Calculations on Rb2Ag2NpTe4 (space group C2/m, No. 12) with r2SCAN+rVV10 yield a ΔE to next VB (same spin) of 0.36 eV.
With DFT (r2SCAN), we obtain for Cu6InGe (space group P-6m2) a stiffness coefficient c11 of 182 GPa, a stiffness coefficient c12 of 102 GPa, a stiffness coefficient c13 of 101 GPa, a stiffness coefficient c33 of 225 GPa and a stiffness coefficient c44 of 50.6 GPa.
Calculations on Hf6IrIn2 (space group P-62m, No. 189) with DFT (r2SCAN) yield an average QTAIM charge of Hf of 0.99 e, an average QTAIM charge of Ir of -2.87 e and an average QTAIM charge of In of -1.53 e.
Calculations on KYCoBr6 (space group C2, No. 5) with r2SCAN+U+rVV10 yield an effective mass of holes in the b direction of 7.4 m₀, an a-axis hole mass mh,a of 9.0 m₀ and a m*h,∥c of 31 m₀.
Calculations on Y2Ru2Si (space group C2/c, No. 15) with DFT (r2SCAN) yield a principal EFG component Vzz at the Si site of -4.42 ×10²¹ V/m² and an asymmetry parameter η of the Si EFG tensor of 0.36.
Calculations on V4GaC2Sb (space group P-6m2, No. 187) with DFT (r2SCAN) yield a V 3d projected DOS at the Fermi level (states/eV per V atom) of 0.86, a Ga 4s projected DOS at the Fermi level (states/eV per Ga atom) of 0.024, a Ga 4p projected DOS at the Fermi level (states/eV per Ga atom) of 0.15, a C 2p projected DOS at the Fermi level (states/eV per C atom) of 0.068, a Sb 5s projected DOS at the Fermi level (states/eV per Sb atom) of 0.049 and a Sb 5p projected DOS at the Fermi level (states/eV per Sb atom) of 0.25.
With DFT (r2SCAN), we obtain for Ag7IrF12 (space group P-1) (remark: metallic, and in good metals electrons carry most of the heat) a B/G of 5.29, a longitudinal wave velocity of 2.85 km s⁻¹, a transverse elastic wave velocity vt of 1.11 km s⁻¹, an average sound speed v_avg of 1.26 km s⁻¹, a Debye temperature TD of 155 K and a minimum lattice thermal conductivity κ_min of 0.49 W/m-K.
With DFT (r2SCAN), we obtain for the 193Ir Mössbauer parameters of W2Ir3B5 (space group Imm2, No. 44) an average Mössbauer isomer shift (IS) referenced to iridium metal of 0.04 mm/s.
With DFT (r2SCAN), we obtain for TaIr5Ga4 (space group P4/mmm) an average QTAIM charge of Ta of 1.39 e, an average QTAIM charge of Ir of -0.98 e and an average QTAIM charge of Ga of 0.88 e.
Calculations on Y4Al4O11 (space group Pm, No. 6) with r2SCAN shifted to the HSE06 gap yield a direct absorption edge (α = 1 μm⁻¹) of 2.89 eV, a theoretical optical absorption onset relative to Eg of 0.08 eV, a direct absorption edge (α = 10 μm⁻¹) of 3.02 eV, an absorption coefficient at 589 nm from direct transitions of 0.00 per μm and an ideal solar cell efficiency η (thickness L = 0.5 μm, direct absorption) of 5.7 %.
Calculations on Rb2Ni3Te4 (space group Fmmm) with r2SCAN+rVV10 yield an E above hull of 33 meV atom⁻¹, a cohesive energy per atom of 3.45 eV per atom, a density of 5.56 g cm⁻³ and a formation energy per atom including spin-orbit coupling of -0.512 eV per atom.
Calculations on terbium trialuminide (space group R-3m, No. 166) with DFT (r2SCAN) yield a reflectance (λ = 450 nm) of 63 %, a reflectance (λ = 550 nm) of 59 %, a reflectance (λ = 633 nm) of 57 % and a reflectance (λ = 650 nm) of 58 %.